Computed values

clean Mo(110) vs. methylated amorphous SiO₂ as a proxy for SiOCH, with Si-CH₃ and OH densities of 2.8 and 1.4 nm⁻², initial uptake of bis(ethylcyclopentadienyl)ruthenium after the inhibitor (dimethylamino)trimethylsilane (100 Pa; a layer with a one-molecule gap in each cell wherever it stays, which leaves SiOCH with none), under 10 Pa of precursor by transition-state theory on rev-vdW-DF2//r²SCAN+rVV10 (no better than guessing on published processes) (remark: this method missed its lab check on sticking probabilities; first steps on ideal surfaces, not a film's selectivity; one patch of a glass that a learned potential made; the slab may have a lower form; this approach missed its lab check on selectivity; uptake on Mo(110) may be too high; uptake on SiOCH may be too high) → log10 of the uptake rate ratio of Mo(110) to SiOCH at 250 °C 17.8, log10 of the uptake rate ratio of Mo(110) to SiOCH at 350 °C 15.0